Simulation summary

Cs2Ag2TiS4 [C222]; PBEsol; computed minimum direct energy gap: 1.992 eV
In5GaSb6 (indium gallium antimonide) [P-4m2, No. 115]; HSE06; computed minimum direct energy gap: 0.270 eV